r2SCAN + spin-orbit coupling run on CuGaS2O8 in No. 12, p-type conduction (remark: The holes are so heavy that they may hop rather than move in bands, which the calculation assumes) finished: thermopower at 300 K for a doping level of 1e+18 cm⁻³ = 805 μV/K, thermopower at 300 K for a doping level of 1e+19 cm⁻³ = 607 μV/K, thermopower at 300 K for a doping level of 1e+20 cm⁻³ = 408 μV/K, thermopower at 300 K for a doping level of 1e+21 cm⁻³ = 207 μV/K
r2SCAN run on CrB-type scandium monosilicide finished: one-dimensional rms displacement of Sc atoms at 0 K = 0.044 Å, one-dimensional rms displacement of Si atoms at 0 K = 0.048 Å